Calculations on antiperovskite Co$_3$GaN with PET-OMat-S (machine-learned potential) yield a bulk modulus of 187 GPa.

Calculations on Ge$_3$Si in #187 with GFN1-xTB (tight binding) yield a bulk modulus of 73 GPa.

With PET-OMat-S (machine-learned potential), we obtain for SiGe in #156 a bulk modulus of 72 GPa.

Calculations on Mn3CoSi4 in R3 with PET-OMat-S (machine-learned potential) yield a bulk modulus of 167 GPa.

With PBE, we obtain for PNbO4 in Cmcm a bulk modulus of 126 GPa.

With PET-MAD-S 1.6 (machine-learned potential), we obtain for RuCoAl$_2$ in #225 a bulk modulus of 199 GPa.

With Stillinger-Weber (force field), we obtain for Cd$_4$STe$_3$ in #25 a bulk modulus of 46 GPa.

With PBE, we obtain for fcc Pt a bulk modulus of 250 GPa. Experiment gives Pt (Fm-3m) a bulk modulus of 278 GPa (compressibility).

With SevenNet-0 (machine-learned potential), we obtain for LaZrFe$_4$Si$_4$ in #12 a bulk modulus of 155 GPa.

Calculations on MoCo$_2$ in #194 with PET-OMat-S (machine-learned potential) yield a bulk modulus of 198 GPa.

Calculations on Pb$_4$GeSn$_3$ in #8 with MACE-MPA-0 (machine-learned potential) yield a bulk modulus of 30 GPa.

Calculations on TiSiO$_4$ in #65 with SCAN yield a bulk modulus of 268 GPa.